| Formula | Symmetry | Case | Functional | Remark | Result |
|---|---|---|---|---|---|
| ferroelectric lithium tantalate | - | Be replacing Li | HSE06 hybrid DFT | - | r_min(Be–O), charge state q = +1 1.63 Å; off-center displacement of Be (charge state +1) 0.54 Å |
| magnesium aluminate spinel | - | Be replacing Mg | HSE06 hybrid DFT | - | r_min(Be–O), charge state q = +2 1.66 Å; off-center displacement of Be (charge state +2) 0.30 Å; r_min(Be–O), charge state q = +1 1.63 Å; off-center displacement of Be (charge state +1) 0.51 Å |
| alpha-tellurium dioxide | - | Be replacing Te | r2SCAN meta-GGA | this charge state isn't settled | r_min(Be–O), charge state q = +2 1.56 Å; off-center displacement of Be (charge state +2) 1.36 Å; r_min(Be–O), charge state q = +1 1.58 Å; off-center displacement of Be (charge state +1) 1.10 Å; r_min(Be–O), charge state q = -2 1.51 Å; off-center displacement of Be (charge state -2) 1.12 Å |
| tetragonal perovskite lead titanate | - | Be replacing Pb | HSE06 hybrid DFT | - | r_min(Be–O), charge state q = 0 1.58 Å; off-center displacement of Be (charge state 0) 1.41 Å |
| tetragonal BaTiO3 | P4mm | Be on Ti's site | DD-RSH-CAM | the perfect host is probably unstable at 0 K; this charge state isn't settled | r_min(Be–O), charge state q = +2 1.61 Å; off-center displacement of Be (charge state +2) 0.99 Å; r_min(Be–O), charge state q = +1 1.63 Å; off-center displacement of Be (charge state +1) 0.82 Å; r_min(Be–O), charge state q = -2 1.56 Å; off-center displacement of Be (charge state -2) 0.89 Å |